Computed values

1. rhombohedral SnGeO3 (#148), electron transport: r²SCAN+SOC 900 K Seebeck coefficient when doped to 1e+18 carriers per cubic centimeter -734 uV/K, 900 K Seebeck coefficient when doped to 1e+19 carriers per cubic centimeter -536 uV/K, 900 K Seebeck coefficient when doped to 1e+20 carriers per cubic centimeter -338 uV/K, 900 K Seebeck coefficient when doped to 1e+21 carriers per cubic centimeter -142 uV/K
2. Ca2YSbO6 (R3): r2SCAN n_o 1.917, refractive index for light polarized along the c axis 1.891